crystal  symmetry  case  functional  remark  result
diamond cubic Si  -  native Si interstitial (Siᵢ), charge -1, spin 1/2, about C2v symmetry, nucleus: Si with 4 Si at 2.36 Å, 5.37 Å from the atom with the most spin, mean of 4 alike  hybrid DFT (HSE06)  probably depends on the cell's size; sensitive to the k-mesh  site spin magnetisation (Voronoi-cell integration) 0.003 electrons; s-orbital spin population in the atom's PAW sphere 0.001 electrons
the gas-phase reaction Ga(SiH3)Cl2 → Ga(SiH3)Cl + Cl  -  -  PBE0-D3(BJ)  -  Ga-Cl bond length to the leaving ligand in the reactant 2.136 Å; total Wiberg-Mayer bond order to the leaving ligand 0.98; k_rel (relaxed force constant) of the bond undergoing dissociation 232 N/m; Bader fragment charge of the leaving ligand before dissociation -0.59 e; electronic dissociation energy to frozen fragments 424 kJ mol⁻¹
dissociation of adsorbed Hf(N(CH₃)₂)2 into adsorbed Hf(N(CH₃)₂) and N(CH₃)₂ on Hf/N-terminated HfN(100)  -  -  r2SCAN+rVV10//rev-vdW-DF2  the same calculation in rev-vdW-DF2 missed its lab check; the program warned about an electronic state  activation barrier relative to the adsorbed reactant 1.59 eV
Ga(C₃H₄N₂)₂(H₂O)₄³⁺ (aq)  -  octahedral, singlet, ligand bound by 2 ring N, protonated at ring N ×2; ligand, in any protonation state: pyrazole  B3LYP-D4/C-PCM with no outer waters  -  highest harmonic frequency 3791 cm-1
a-HfO₂ (6.7 OH/nm²)  -  F atom (bonded to Si; accepting an H bond from O; one of 2 alike) of intact adsorbed SiF4, coverage = 0.84/nm2  PBEsol ΔSCF on r2SCAN+rVV10 geometries  not checked against measurements; one small patch, and a learned potential made the glass  F 1s core-level shift (CLS) from the line of F bound to Si in gas-phase SiF₄ -4.64 eV
cubic diamond (C)  -  substitutional Al impurity (AlC), charge 0, spin 1/2, about C3v symmetry, nucleus: C with 4 C at 1.53 to 1.54 Å, 3.72 Å from the atom with the most spin, mean of 3 alike  PBEsol on HSE06 geometries  -  ¹³C isotropic hyperfine parameter a_iso 2.57 MHz; axial component b of the carbon-13 hyperfine tensor (A∥ = a + 2b) 1.42 MHz; site spin magnetisation (Voronoi-cell integration) 0.009 electrons
α-quartz SiO₂  P3₂21, no. 154  vacancy–Sn complex (VO–SnSi), net magnetization 1 μB (q = -1), 0 μB (q = -2)  DD-r2SCAN  the same atoms are lower as another defect; such values missed their lab check  emission FWHM at 0 K for hole capture in charge state -2 0.59 eV
free pair of neutral bromine and thallium atoms  -  head-on approach along the lowest potential curve found, at the stated c.m. energy  scalar-relativistic ωB97M-V  not checked against measurements; lacks spin-orbit coupling, which matters here  internuclear separation at closest approach for E = 1 eV 1.946 Å; internuclear separation at closest approach for E = 3 eV 1.870 Å; internuclear separation at closest approach for E = 10 eV 1.705 Å; internuclear separation at closest approach for E = 30 eV 1.482 Å; internuclear separation at closest approach for E = 100 eV 1.202 Å
otherwise H-covered Ge(001)-2×1, strained by −3.0% in its plane  -  reaction Cl* + H* → HCl(g) (recombinative desorption; both atoms leave one Ge atom) with both atoms from the first of two neighbouring top atoms that aren't dimerised (GeH-Cl and GeH-H), 2.41 nm² cell  ωB97M-V//r2SCAN+rVV10 with a CCSD(T) cluster correction  r2SCAN+rVV10 missed its lab check on barriers  activation energy Ea 2.12 eV; backward barrier from the adsorbed products 0.77 eV
InGaZnO₄ with an amorphous structure  -  Zn atom (neighbours O at 1.88, 1.89 and 1.94 Å; nearest metal Zn at 2.84 Å; 2.19 Å from the defect) at an O vacancy (charge +2; the missing O was bonded to 2 In and 2 Zn; nearest metals Zn at 2.2 Å, In at 2.4 Å, In at 2.4 Å, Ga at 3.0 Å and Zn at 3.5 Å)  LAK on r2SCAN geometries  such values missed their lab check; a learned potential made the glass; includes a lasting rearrangement of the glass  ⁶⁷Zn quadrupolar coupling constant C_Q 51.8 MHz; EFG asymmetry parameter η 0.06
Mo (single atom) / free-standing pristine 1L 1H-TaS₂  -  -  r2SCAN+rVV10 on rev-vdW-DF2 geometries  not checked against measurements; noisy, as this method makes the sheet falsely magnetic  energy barrier for passing through the monolayer from its lowest-energy site 2.51 eV
reaction Rh(acac)3* + H* → Rh(acac)2* + Hacac* on Rh(111) precovered with 7.6 H per nm²  -  1.57 nm² cell, Hacac: acetylacetone (enol), acac: acetylacetonate  harmonic transition-state theory on RPBE//rev-vdW-DF2  the barrier may be too high, as the path starts above the reactants' lowest state; DFT didn't follow the whole path; may be too fast, as any rise to the separated fragments isn't counted  log10 of the forward rate constant in site⁻¹ s⁻¹ at 200 °C and unit coverages -2.6; log10 of the forward rate constant in site⁻¹ s⁻¹ at 300 °C and unit coverages 0.5; log10 of the forward rate constant in site⁻¹ s⁻¹ at 400 °C and unit coverages 2.7
interstitial O at the coincidence interface of C54 TiSi2(001) with two sheets of graphene  -  one solute atom per 0.59 nm², matched at 1:4 surface cells, rotated by 0.1°, graphene strained by -2.8% and -3.4%, with a the shortest axis and c the longest  rev-vdW-DF2  the same calculation in r2SCAN missed its lab check; an idealized interface, with no sites tried inside the graphene  Rice–Wang ΔW_sep per solute atom (solute on the graphene fracture surface, < 0 if embrittling) 4.72 eV
Si0.5Ge0.5(100)-(2×1), with one Cl on each dimer atom  -  one impact of a neutral 25 eV Ar atom, incident along the normal, on a line that passes 0.53 Å from Cl 2.0 Å above the top and 1.22 Å from Ge at the top, slab at 0 K, at the moment of the greatest force on the projectile  DFT (r2SCAN)  not checked against measurements; one trajectory, not a mean  PE vs. resting slab + distant projectile 12.61 eV
short-circuited Rh(111)/Pca2_1-HfO₂(001)/Rh(111) heterostructure  -  8 cation planes thick, fcc Rh strained to fit the film, abrupt single-domain model, polarization counted from cubic fluorite, at the interface that the polarization points toward  r2SCAN+rVV10  not checked against measurements; the electrode is strained by up to 5.8%  interlayer spacing between the last cation layer of the film and the first electrode layer 2.45 Å; vertical buckling in the electrode's terminating layer at the interface 0.34 Å; total Bader charge in the interface-side half of the electrode slab -1.99 e/nm²; mean O Bader charge (outermost O sites of the film) -1.22 e; maximum vertical offset Δz of the film's O from its outermost cations (positive toward the electrode) 0.36 Å
hydroxylated bixbyite Y₂O₃(111) with 3.1×10¹⁴ cm⁻² bridging OH groups  -  reaction OH* + MeSO3H → O3SMe* + H2O (surface group's replacement), A = 1.94 nm² per surface cell  r2SCAN+rVV10  not checked against measurements; the product isn't quite the equation's  energy change on going from the separated reactants to the separated products -1.56 eV; energy of reaction from isolated reactants to adsorbed products, before any product desorbs -2.66 eV; product desorption energy 1.09 eV
gas-phase dissociative electron attachment e⁻ + ZnEt2(NHMe2) → ZnEt(NHMe2) + C2H5⁻  -  -  PBE0-D3(BJ)//ωB97X-D3(BJ)  not checked against measurements  thermochemical onset at 0 K 3.15 eV
hexagonal close-packed Ru  -  Hᵢ migration, path: the lowest for long-range travel along one line  DFT (r2SCAN)  -  migration energy barrier 0.53 eV
a-Si₃N₄ surface at coverages of 4.3 nm⁻² for NH₂ and 4.3 nm⁻² for NH  -  O atom (bonded to O, and to N of the surface) of intact adsorbed O3, coverage = 0.86/nm2  r2SCAN on r2SCAN+rVV10 geometries  one small patch, and a learned potential made the glass; the surface is metastable, as it has a lower form; at best metastable, as a reacted form is lower  initial-state Bader charge of O (no core hole) -0.30 e
bare W(110) versus amorphous Si₃N₄ with surface densities of 4.3 nm⁻² NH₂ and 4.3 nm⁻² NH  -  initial uptake of MoCl5 after the inhibitor CF3COOH (100 Pa; a layer with a one-molecule gap in each cell wherever it stays), 10 Pa precursor partial pressure  transition-state theory on r2SCAN+rVV10 (no better than guessing on published processes)  this method missed its lab check on sticking probabilities; first steps on ideal surfaces, not a film's selectivity; one patch of a glass that a learned potential made; the slab has a lower form; this approach missed its lab check on selectivity; uptake on Si3N4 is rough; uptake on W(110) is rough  log10 of the relative uptake rate on W(110) versus Si₃N₄ at 250 °C 6.7; log10 of the relative uptake rate on W(110) versus Si₃N₄ at 400 °C 6.3
Ir–I bond cleavage in adsorbed IrI on Ir(111), leaving Ir* and I*  -  -  rev-vdW-DF2  -  TS Ir···I distance (bond cleavage) 3.20 Å; transition-state imaginary-mode wavenumber with immobile slab atoms, sign dropped 20 cm-1; q_Bader(ads) at the TS -0.07 e; E_ZPE(TS) − E_ZPE(IS) -0.01 eV
single Ru atom on free-standing ML 1T-PtS₂ with a top-bottom S vacancy pair at the shortest possible separation  -  -  rev-vdW-DF2 on r2SCAN+rVV10 geometries  the same calculation in r2SCAN+rVV10 missed its lab check; the empty opening is metastable  ΔETS for atom permeation, referenced to the gas-phase atom -4.02 eV; transition-state energy for passing through the sheet, relative to an adatom on the pristine sheet -0.36 eV
Cu(100) with 1.0 F per nm² on its terrace  -  etch step *CuF + *F → CuF2(g) (the Cu is an adatom, and takes F from the terrace), 1.01 nm² cell  transition-state theory on r2SCAN+rVV10  not checked against measurements; a higher saddle may lie on the way; the products lie above the transition state  log10(k [s⁻¹]) of the activated step at 25 °C 8.8; log10(k [s⁻¹]) of the activated step at 250 °C 10.6; log10(k [s⁻¹]) of the activated step at 600 °C 11.5
hydroxyl-terminated α-Al₂O₃(0001) at a bridging OH coverage of 15.3 nm⁻²  -  surface O atom (bonded to H and 2 Al, and to O of the adsorbate; donating 2 H bonds to O; level with the adsorbate-free surface's top heavy atom) beside adsorbed atomic O, coverage = 0.73/nm2  r2SCAN+rVV10  -  O–H bond length 0.99 Å; shortest O–Al bond length 1.91 Å; O-Al bond length (max) 2.09 Å; d(O_surf–O_ads) 1.48 Å; minimum d(H···A) for hydrogen bonds donated to O 1.95 Å